Calculated properties

compound & symmetry & case & experimental value & theory & remark & result \\
\hline
NiCu2Al & F-43m & - & - & SevenNet-0 (machine-learned potential) & without LO-TO splitting & highest zone-center phonon 273 cm⁻¹ \\
Ti3MnAu8 & Immm & - & - & MACE-MPA-0 (machine-learned potential) & - & bulk modulus 165 GPa \\
Ti2VAlC2 & P3m1 & - & - & r²SCAN & - & phonon-limited resistivity at 300 K 41 μΩ cm \\
Y3Pt2CuAl3 & P-62m & - & - & TM & - & density of states within about 0.2 eV of the Fermi level 0.603 states/eV per atom \\
RhSn2 & I4/mcm & +1% equibiaxial strain in (110) & - & PBEsol+DMFT & - & largest lasting moment of a d shell in the paramagnet 0.040 μB; largest instantaneous moment of a d shell 1.154 μB; mass enhancement of the quasiparticles 1.061 \\
ordered Hg0.2Cd0.8S0.2Te0.8 & R3m & +1.6% equibiaxial strain in (0001) & - & r²SCAN & - & energy relative to the unstrained cell 3.895 meV/atom; mean in-plane stress, positive in tension 1.154 GPa \\
Mg5Sn3Se8 & R-3m & - & - & HSE & - & volume 23 Å³ per atom \\
ordered Mg0.5Hg0.5Te & Pmn21 & - & - & GGA-PBEsol & - & transverse speed of sound in a polycrystal 1.439 km/s; elastic Debye temperature 148.9 K \\
B3N2P & I-4m2 & - & - & rSCAN & doubtful & hole mass (harmonic mean over directions) 0.282 m_e \\
Sr2HfS4 & Pbam & -0.5% strain applied along the [010] axis & - & MGGAC & - & theoretical band gap 2.2 eV \\
ZrPd5As & P4/mmm & - & - & GGA-PBEsol & - & density of states within about 0.2 eV of the Fermi level 0.361 states/eV per atom; shear modulus (Hill average) 56.19 GPa; Young's modulus (Hill average) 152.4 GPa; elastic constant C11 230.8 GPa; elastic constant C12 157.9 GPa; elastic constant C13 145.2 GPa \\
MgCd2Zn4O7 & Cm & under biaxial strain of +1% in the (001) plane, other dimensions fixed & - & HSE & without LO-TO splitting & highest zone-center phonon 555 cm⁻¹ \\
KCoO2 & P4/nmm & - & - & HSE & not the ground state; doubtful: two programs disagree under PBEsol & lowest optical phonon at the zone centre (negative if imaginary) 104.7 cm⁻¹ \\
ordered Si0.5Ge0.5 & P4322 & - & Si0.5Ge0.5 (alloy, amorphous): optical gap = 1.43 eV (film, hydrogenated a-Si,Ge:H, about 50 at.% Ge, magnetron sputtered, Tauc plot) & r²SCAN & - & theoretical band gap 0.6 eV \\
ordered Si0.25Ge0.75TeI & P1 & - & - & r2SCAN+D3(BJ) & - & theoretical band gap 0.5 eV \\
ordered Mo0.5W0.5O3 & P-1 & - & - & GGA-PBEsol & - & mean electronic relative permittivity 6.143; long-wavelength refractive index (mean over directions) 2.478 \\
ordered HgIn0.5Al0.5I2 & P1 & - & - & GGA-PBEsol & - & lattice constant a 6.728 Å; lattice constant b 6.832 Å; lattice constant c 7.324 Å; density 5.946 g/cm³; mean distance to the nearest neighbour 2.752 Å; shortest distance from Al to its first shell of neighbours 2.534 Å \\
SnGe8Si3 & P3m1 & - & - & HSE & - & theoretical band gap 0.2 eV \\
ordered Na0.5Li0.5BeAs & P-3m1 & - & - & GGA-PBEsol & - & volume 17 Å³ per atom \\
RaSrSe2 & R-3m & - & - & SOGGA & - & electron effective mass 0.39 electron masses \\
Ga3B4P7 & R3m & - & - & r²SCAN & - & lowest optical phonon at the zone centre (negative if imaginary) 63.39 cm⁻¹; mean lattice thermal conductivity at 300 K 46.30 W/(m K); lattice thermal conductivity across the c axis at 300 K 54.96 W/(m K); mean lattice thermal conductivity at 300 K with a single isotope of each element 49.22 W/(m K) \\
NiRh2 & Immm & on the lattice of IrRh2 & - & DFT-LDA & - & density of states within about 0.2 eV of the Fermi level 2.055 states/eV per atom; mean Fermi velocity 2.347 10⁵ m/s; largest spin moment on one atom 0.000 μB \\
ZnInGaTe2S2 & P1 & - & - & r²SCAN & - & volume 27 Å³ per atom \\
Co2NiAl3 & P4/mmm & - & - & RPA@PBEsol & doubtful: it includes the strain energy of another functional's geometry & formation energy -0.5 eV per atom \\